{"formula": "Rb2LiYF6", "sg": "Fm-3m", "xc": "HSE12", "calculated band gap [eV]": 10.0}
{"formula": "montroydite (HgO)", "sg": "Pnma", "case": "biaxially strained by +2% in the (001) plane", "xc": "HISS", "calculated min. direct gap [eV]": 3.701}
{"formula": "Ga8PdNi3", "sg": "Pm-3m", "xc": "WC", "remark": "doubtful", "average DOS within approximately ±0.4 eV of the Fermi level [states/eV per atom]": 0.359}
{"formula": "B2NP", "sg": "R3m", "xc": "GW (G0W0@HSE06)", "calculated min. direct gap [eV]": 2.808}
{"formula": "W4Ti3", "sg": "R3m", "xc": "r²SCAN", "average DOS within approximately ±0.2 eV of the Fermi level [states/eV per atom]": 0.931}
{"formula": "Y3PSe2", "sg": "P-3m1", "xc": "r²SCAN", "calculated band gap [eV]": 0.0}
{"formula": "LuSc2InN", "sg": "P4/mmm", "xc": "GGA-PBEsol", "remark": "without LO-TO splitting", "highest optical phonon frequency at Γ [cm-1]": 481}
{"formula": "ordered FrKBr1.5Cl0.5", "sg": "Pm", "xc": "rev-vdW-DF2", "remark": "doubtful: it includes the strain energy of another functional's geometry", "E_mix (ref. FrKCl2 and FrKBr2, both R-3m) [meV/atom]": 3.253}
{"formula": "BaLi2SiTe3Se", "sg": "Cm", "xc": "vdW-DF2", "volume per atom [Å³ per atom]": 33}
{"formula": "ScBa2SbO6", "sg": "Fm-3m", "case": "biaxially strained by +1.5% in the (001) plane", "xc": "GGA-PBEsol", "volume per atom [Å³ per atom]": 14}
{"formula": "PdY3Mg3Si2", "sg": "P-62m", "xc": "GGA-PBEsol", "calculated band gap [eV]": 0.0}
{"formula": "VP2", "sg": "C2/m", "xc": "HSE06", "average DOS within approximately ±0.2 eV of the Fermi level [states/eV per atom]": 0.064}
{"formula": "Hg6SnS3Te4", "sg": "Cm", "xc": "GGA-PBEsol", "density ρ [g/cc]": 8.120, "nearest-neighbor distance averaged over all atoms [Å]": 2.593, "unit-cell parameter a [Å]": 7.490, "unit-cell parameter b [Å]": 28.38, "c-axis length [Å]": 4.304, "lattice parameter β (conventional cell) [°]": 120.4}
{"formula": "MoV2Te6", "sg": "C2/m", "case": "-2.25% strain along [010], no Poisson relaxation", "xc": "rVV10", "remark": "without LO-TO splitting", "highest optical phonon frequency at Γ [cm-1]": 304}
{"formula": "Ca4SeSF4", "sg": "Cmmm", "xc": "r2SCAN+SOC", "volume per atom [Å³ per atom]": 17}
{"formula": "Pd2Nb", "sg": "Immm", "xc": "SCAN+rVV10", "calculated band gap [eV]": 0.0}
{"formula": "LuCaSe2", "sg": "R-3m", "xc": "GGA-PBEsol", "θ_D from the mean sound velocity [K]": 295.4}
{"formula": "InNi2Mg", "sg": "P4/mmm", "xc": "HSE06", "remark": "without LO-TO splitting", "highest optical phonon frequency at Γ [cm-1]": 283}
{"formula": "SnPtLa", "sg": "P-6m2", "case": "biaxially strained by -2.4% in the (11-20) plane", "xc": "HSEsol", "remark": "without LO-TO splitting", "highest optical phonon frequency at Γ [cm-1]": 185}
{"formula": "CrGe2", "sg": "P6222", "xc": "LDA", "calculated band gap [eV]": 0.1}
{"formula": "Ag2SiTe3", "sg": "P21/c", "xc": "r²SCAN", "lowest optical-branch frequency at the BZ center (negative for an imaginary mode) [cm-1]": 26.85}
{"formula": "Rb2TeCl4I2", "sg": "I4/mmm", "case": "at 4.5 GPa", "xc": "GGA-PBEsol", "remark": "without LO-TO splitting", "highest optical phonon frequency at Γ [cm-1]": 296}
{"formula": "CdHg2STe2", "sg": "Cm", "xc": "PET-MAD-S 1.6 (machine-learned potential)", "lowest optical-branch frequency at the BZ center (negative for an imaginary mode) [cm-1]": 19.58, "lattice thermal conductivity at room temperature, averaged over x, y and z [W m⁻¹ K⁻¹]": 0.707, "average lattice thermal conductivity of the isotopically pure crystal at room temperature [W m⁻¹ K⁻¹]": 0.708}
{"formula": "Ta4V3", "sg": "P6/mmm", "xc": "HSE06", "K_0 [GPa]": 213}